compound & space group & system & method & remark & γ$_{surf}$ [J m-2] \\
\hline
V5Si & Cmmm & (010) surface, 6.1 Å film & HSE12s & doubtful: it includes the strain energy of another functional's geometry & 3.36 \\
tetragonal Ti$_3$RhZn$_2$ & P4mm & (110) surface plane, 4.4 Å slab & DFT-PBEsol & - & 1.85 \\
monoclinic TiTa$_2$W$_8$ & C2/m & (001) surface plane, 13.7 Å slab & MACE-MPA-0 (machine-learned potential) & - & 3.55 \\
Te & Pm-3m & (001) surface, 9.5 Å film & DFT-PBEsol & - & 0.23 \\